First-principles data

bismuth iron hafnium oxide Bi2FeHfO6 in P21/c by r2SCAN+U -> average QTAIM charge of Bi 1.93 e, average QTAIM charge of Fe 1.48 e, average QTAIM charge of Hf 2.67 e, average QTAIM charge of O -1.33 e
CsHg(NO3)Cl2 in P63/mmc by r2SCAN -> first-neighbor distance r(N–O) 1.26 Å, first-neighbor distance r(Hg–Cl) 2.31 Å, first-neighbor distance r(Cs–Cl) 3.47 Å
potassium gallium antimonide KGaSb4 in Pnma by r2SCAN+rVV10 -> hull distance 0.0 meV per atom, cohesive energy 2.83 eV atom⁻¹, crystal density 5.08 g/cc, formation energy E_f calculated with spin–orbit coupling (SOC) -0.305 eV atom⁻¹
strontium zinc tungsten oxide Sr2ZnWO6 in P21/c by r2SCAN -> conduction-band effective mass 2.30 m_0